Calculated properties

Calculations on a surface Mo atom (bonded to 10 Mo, and to Br of the adsorbate; level with the adsorbate-free surface's top heavy atom; one of 3 alike) beside reacted HBr (split into Br (on Mo) and H (on Mo)) on pristine Mo(110) (surface concentration Γ = 0.89 nm⁻²) with r2SCAN+rVV10 (remark: other products may be lower) yield a d_min(Mo–Mo) of 2.67 angstrom, a d_max(Mo–Mo) of 3.16 angstrom and a Mo–Br bond length to the adsorbate of 2.70 angstrom.